| crystal | space group | system | method | remark | on-site IFC of Cu (softest axis) [eV/Å²] | middle eigenvalue of the on-site force-constant matrix of Cu [eV/Å²] | Cu self-force constant along the stiffest principal axis [eV/Å²] |
|---|---|---|---|---|---|---|---|
| c-BN | - | B-site Cu, q = -1, spin S = 1/2 | HSE06 hybrid DFT | rough, as its electronic state depends on the k-points; the force constants are rough | 18.9 | 31.4 | 32.2 |
| 3C-SiC | F-43m | Cu_Si defect, q = -1, 2 unpaired spins | HSE06 hybrid DFT | rough, as its electronic state depends on the k-points | 8.4 | 8.4 | 13.0 |